DFT results

When monoclinic GeSi$_3$TaTi$_3$ in Pm, No. 6 is calculated with GGA-PBEsol, the volume is 14.9 A^3/atom.

When MgZr2O5 in Cmcm is calculated with rigid-ion Morse (force field), the volume is 13.8 A^3/atom.

We ran MACE-MPA-0 (machine-learned potential) on Ga3AlAsSb3 in P3m1 (-1% biaxial strain in the (10-10) plane) and found that its volume is 28.0 A^3/atom.

When tetragonal AlFe$_2$Mo in I4/mmm, No. 139 is calculated with EAM (force field) (remark: doubtful), the volume is 13.7 A^3/atom.

When cubic FeLaS$_3$ in Pm$\bar{3}$m, No. 221 is calculated with GGA-PBE, the volume is 19.4 A^3/atom.

We ran MACE-MPA-0 (machine-learned potential) on orthorhombic MoO$_3$PbSe in Amm2, No. 38 and found that its volume is 21.0 A^3/atom.

We ran PET-OMAD-S (machine-learned potential) on rhombohedral MgO$_2$Zn in R3m, No. 160 ((10$\bar{1}$0) biaxial strain, ε = -2.25%) and found that its volume is 11.6 A^3/atom.

We ran GGA-PBE on tetragonal Ba$_2$O$_6$SbV in P4/mmm, No. 123 (NM calculation) and found that its volume is 14.1 A^3/atom.

When orthorhombic CSiSnTa in Pmm2, No. 25 (P = 10 GPa) is calculated with GGA-PBEsol, the volume is 15.5 A^3/atom.

When trigonal AsGa$_2$P in P3m1, No. 156 (+1.6% [0001] uniaxial strain) is calculated with PET-OMat-S+D3(BJ) (machine-learned potential), the volume is 21.8 A^3/atom.

When trigonal Be$_2$NbSi$_2$Y in P$\bar{3}$m1, No. 164 ((0001) biaxial strain, ε = -2%) is calculated with GGA-PBEsol, the volume is 14.3 A^3/atom.

When tetragonal Mn$_6$N$_2$NiPt in P4/mmm, No. 123 is calculated with PET-OMat-S (machine-learned potential), the volume is 11.8 A^3/atom.